Calculated properties

* LaGdGa2Al6 [Amm2]: PBEsol mass density 5.028 g/cm³, mean nearest-neighbor separation 2.672 Å, unit-cell parameter a 5.931 Å, cell parameter along the b axis 5.947 Å, unit-cell parameter c 11.19 Å, average distance from La to its 16 nearest neighbors 3.357 Å